trigonal Rh24SiB23 (#164); DFT (r2SCAN); density ρ 9.26 g cm⁻³; E_compound − E_competing phases 27 meV/atom; cohesive energy Ec 6.21 eV atom⁻¹; Fermi-level density of states 0.14 per eV per atom
monoclinic phosphenic fluoride (#4); diffusion Monte Carlo on cohesion (with LDA's fixed nodes, against r²SCAN+rVV10); cohesive energy correction ΔE_coh from diffusion quantum Monte Carlo -0.05 eV atom⁻¹
rhombohedral magnesium iridium oxide (Mg3IrO6) (#146); DFT (r2SCAN); modulus of rigidity (G) 82 GPa; modulus of elasticity in tension 210 GPa
α-NaFeO2-type HfSrN2 (#166); r²SCAN+rVV10; total magnetic moment per atom 0.00 Bohr magnetons per atom
monoclinic silver zinc cobalt sulfide (Ag2ZnCoS3) (#6); r²SCAN+rVV10; density ρ 5.94 g cm⁻³; E_compound − E_competing phases 75 meV/atom; cohesive energy Ec 3.61 eV atom⁻¹; Fermi-level density of states 0.04 per eV per atom
Sc4FePd3Sb4 (P-43m); r²SCAN+rVV10; bulk modulus 107 GPa
orthorhombic manganese(VI) oxide (#40), double counting: fixed, bands: pbesol, kelvin: 600; PBEsol+DMFT at 600 K with a fixed double counting; magnetic-ion character at the poorer band edge in DMFT, set to 0 if gapless or if a wide band determines the gap 0.00 %; DMFT average long-lived local moment per Mn atom 0.47 μ_B
TaOsB (Pmma); r²SCAN, harmonic; r2SCAN frequency of the lowest optical mode at Γ (negative values denote imaginary frequencies) 88 1/cm; highest Γ-point phonon frequency without LO-TO splitting (r2SCAN) 588 1/cm; lowest cell-doubling phonon frequency (r2SCAN, negative if imaginary) -84 1/cm; softest unstable phonon frequency calculated with the r2SCAN functional (negative, or 0 if there is none) -84 1/cm; r²SCAN maximum phonon frequency ω_max 675 1/cm